{"formula": "La2Pd3AgP4", "sg": "P-4m2", "case": "neutral Pd vacancy (4-fold site), 40-atom cell", "xc": "DFT-r2SCAN", "average nearest-neighbor outward relaxation at the defect site [angstrom]": 0.052, "displacement d_max of the most displaced host atom [angstrom]": 0.063}
{"formula": "KNa2PO3S", "sg": "Cm", "case": "neutral V_S, 32 atoms/cell", "xc": "DFT-r2SCAN", "average nearest-neighbor outward relaxation at the defect site [angstrom]": -0.241, "displacement d_max of the most displaced host atom [angstrom]": 0.256}
{"formula": "ordered Cd0.25Zn0.75Te", "sg": "P1", "case": "neutral Cd_Zn (site 2 of 3), 32 atoms/cell", "xc": "DFT-r2SCAN", "average nearest-neighbor outward relaxation at the defect site [angstrom]": 0.145, "displacement d_max of the most displaced host atom [angstrom]": 0.149}
{"formula": "NaSr3TaO6", "sg": "R-3c", "case": "neutral Ta_Na, 44 atoms/cell", "xc": "DFT-r2SCAN", "average nearest-neighbor outward relaxation at the defect site [angstrom]": -0.111, "displacement d_max of the most displaced host atom [angstrom]": 0.116}
{"formula": "Sn2Si5CGe6", "sg": "P1", "case": "neutral Sn vacancy, 42-atom cell", "xc": "DFT-r2SCAN", "remark": "doubtful: the result may have an error that comes from the set-up or the analysis", "average nearest-neighbor outward relaxation at the defect site [angstrom]": 0.297}
{"formula": "NiAu2Zn", "sg": "P4/mmm", "case": "neutral Zn vacancy, 32-atom cell", "xc": "DFT-r2SCAN", "average nearest-neighbor outward relaxation at the defect site [angstrom]": -0.025, "displacement d_max of the most displaced host atom [angstrom]": 0.113}
{"formula": "Mg6ZnAl", "sg": "P3m1", "case": "neutral Zn_Mg (site 2 of 2), 72 atoms/cell", "xc": "DFT-r2SCAN", "average nearest-neighbor outward relaxation at the defect site [angstrom]": -0.059, "displacement d_max of the most displaced host atom [angstrom]": 0.147}
{"formula": "ScTi2VO6", "sg": "R3", "case": "neutral Vac_Ti (site 1 of 2), 40 atoms/cell", "xc": "DFT-r2SCAN", "average nearest-neighbor outward relaxation at the defect site [angstrom]": 0.219, "displacement d_max of the most displaced host atom [angstrom]": 0.400}
{"formula": "CdAl4P4Se", "sg": "R3m", "case": "neutral P_Al (site 1 of 4), 40 atoms/cell", "xc": "DFT-r2SCAN", "average nearest-neighbor outward relaxation at the defect site [angstrom]": -0.021, "displacement d_max of the most displaced host atom [angstrom]": 0.124}
{"formula": "TmPtP", "sg": "P-6m2", "case": "neutral P-on-Pt antisite, 24-atom cell", "xc": "DFT-PBEsol", "average nearest-neighbor outward relaxation at the defect site [angstrom]": 0.090, "displacement d_max of the most displaced host atom [angstrom]": 0.090}
{"formula": "ordered Mg0.25Hg0.75Se0.5Te0.5", "sg": "Pmm2", "case": "neutral V_Te (next to 2 Hg and 2 Mg), 32 atoms/cell", "xc": "DFT-r2SCAN", "average nearest-neighbor outward relaxation at the defect site [angstrom]": -0.331, "displacement d_max of the most displaced host atom [angstrom]": 1.006}
{"formula": "WRh3", "sg": "C2/m", "case": "neutral W_Rh (site 2 of 3), 32 atoms/cell", "xc": "DFT-r2SCAN", "average nearest-neighbor outward relaxation at the defect site [angstrom]": 0.005, "displacement d_max of the most displaced host atom [angstrom]": 0.058}
{"formula": "Ir3Rh", "sg": "C2/m", "case": "neutral V_Ir (site 2 of 3), 32 atoms/cell", "xc": "DFT-r2SCAN", "average nearest-neighbor outward relaxation at the defect site [angstrom]": -0.021, "displacement d_max of the most displaced host atom [angstrom]": 0.043}
{"formula": "Sr3Ti2AlO9", "sg": "P-3m1", "case": "neutral V_Ti, 45 atoms/cell", "xc": "DFT-r2SCAN", "average nearest-neighbor outward relaxation at the defect site [angstrom]": 0.150, "displacement d_max of the most displaced host atom [angstrom]": 0.197}
{"formula": "ordered Mg0.75Cd0.125Zn0.125S", "sg": "P4/mmm", "case": "neutral V_Mg (site 2 of 3), 32 atoms/cell", "xc": "DFT-r2SCAN", "average nearest-neighbor outward relaxation at the defect site [angstrom]": 0.074, "displacement d_max of the most displaced host atom [angstrom]": 0.131}
{"formula": "Mg3GaAlN4", "sg": "Cc", "case": "neutral Ga_Al, 36 atoms/cell", "xc": "DFT-r2SCAN", "average nearest-neighbor outward relaxation at the defect site [angstrom]": 0.058, "displacement d_max of the most displaced host atom [angstrom]": 0.065}
{"formula": "La2Ni3IrGe4", "sg": "P4mm", "case": "neutral Ir_Ni (5-fold site), 30 atoms/cell", "xc": "DFT-r2SCAN", "average nearest-neighbor outward relaxation at the defect site [angstrom]": 0.080, "displacement d_max of the most displaced host atom [angstrom]": 0.092}
{"formula": "Ca4Mg3H14", "sg": "P-62m", "case": "neutral V_H (12-fold site), 63 atoms/cell", "xc": "DFT-PBEsol", "average nearest-neighbor outward relaxation at the defect site [angstrom]": -0.003, "displacement d_max of the most displaced host atom [angstrom]": 0.129}
{"formula": "Y3Sc2GaN6", "sg": "Cm", "case": "neutral Sc_Y (site 3 of 3), 36 atoms/cell", "xc": "DFT-HSE06", "average nearest-neighbor outward relaxation at the defect site [angstrom]": -0.070, "displacement d_max of the most displaced host atom [angstrom]": 0.089}
{"formula": "Ag3SnSe3", "sg": "R-3", "case": "neutral Se-on-Sn antisite, 28-atom cell", "xc": "DFT-r2SCAN", "average nearest-neighbor outward relaxation at the defect site [angstrom]": -0.110, "displacement d_max of the most displaced host atom [angstrom]": 0.163}
{"formula": "SnGe6STe6", "sg": "Cm", "case": "neutral Te vacancy (site 5 of 6), 42-atom cell", "xc": "DFT-r2SCAN", "average nearest-neighbor outward relaxation at the defect site [angstrom]": -0.643, "displacement d_max of the most displaced host atom [angstrom]": 3.557}
{"formula": "ordered ZnSe0.4Te0.6", "sg": "Imm2", "case": "neutral V_Zn (next to 3 Se and 1 Te), 30 atoms/cell", "xc": "DFT-r2SCAN", "average nearest-neighbor outward relaxation at the defect site [angstrom]": -0.054, "displacement d_max of the most displaced host atom [angstrom]": 0.187}
{"formula": "BaRuO4F", "sg": "C2/m", "case": "neutral V_F, 28 atoms/cell", "xc": "DFT-r2SCAN", "average nearest-neighbor outward relaxation at the defect site [angstrom]": 0.358, "displacement d_max of the most displaced host atom [angstrom]": 1.398}
{"formula": "LaNi2Al3", "sg": "P6/mmm", "case": "neutral V_Ni, 54 atoms/cell", "xc": "DFT-r2SCAN", "average nearest-neighbor outward relaxation at the defect site [angstrom]": 0.040, "displacement d_max of the most displaced host atom [angstrom]": 0.070}